Q: What does r2SCAN give for orthorhombic ordered W₀.₅Mo₀.₅O₃ [Cmm2] (+3% uniaxial strain along [001], other dimensions held)?
A: The E_strain is 4.893 meV per atom and the uniaxial tensile stress (negative in compression) is 3.724 GPa.

Q: What does SevenNet-0 (machine-learned potential) give for tetragonal ordered Hf₀.₇₅Ti₀.₂₅O₂ [P4̄m2]?
A: The cell volume per atom is 11.0 Å3/atom.

Task: estimate the PBEsol result for monoclinic GeTiO₄ [P2₁].
Answer: formation energy per atom -2.36 eV/atom

Task: estimate the GW (G0W0@PBE) result for orthorhombic GeSnO₃ [Amm2].
Answer: theoretical minimum vertical band gap 3.365 eV